* HfIrBe₄ in F4̄3m, no. 216: DFT-r2SCAN magnetic moment 0.00 μB/atom
* Ca6CoPd8Si3 in C2/m, (001) surface, no spin: DFT-PBEsol surface energy 1.17 J/m²
* AlPO4 in Pm: DFT-r2SCAN computed Eg 5.88 eV; vs measured: AlPO4 (phase not stated): optical gap 8.1 eV
* Cu₂Hg₂SnO₅ in P1, no. 1: r2SCAN+rVV10 formation energy -0.94 eV atom⁻¹
* ordered GaSb₀.₅As₀.₅ in Pna2₁, no. 33: r2SCAN+rVV10 bulk modulus B0 64 GPa
* ordered Hg₀.₅Zn₀.₅Se in I4̄2d, no. 122: DFT-r2SCAN bulk modulus B0 57 GPa
* KLi3Hg2O4 in Amm2: a learned potential, on a structure that the potential relaxed and DFT didn't volume after relaxation with a machine-learning interatomic potential instead of DFT 16.06 Å³/atom, MLFF formation energy E_form of the MLFF-optimised structure without DFT re-optimisation -1.413 eV atom⁻¹, ML-potential decomposition energy (negative if stable, structure relaxed by the potential and not by DFT) 53 meV/atom
* Mo7B2 in Cmmm: DFT-r2SCAN formation energy -0.21 eV atom⁻¹
* ZnMnO2 in R-3m: r2SCAN+U formation energy -1.78 eV atom⁻¹
* SrMnF₆ in R3̄, no. 148: DFT-r2SCAN (remark: the magnetic order is undecided) magnetic moment 0.38 μB/atom
* Na₃CdOF₃ in P4/mmm, no. 123: DFT-HSE06 computed Eg 2.13 eV
* GaV₂O₄ in I4₁/amd, no. 141: DFT-HSE06 average altermagnetic spin splitting (HSE06) 0.191 eV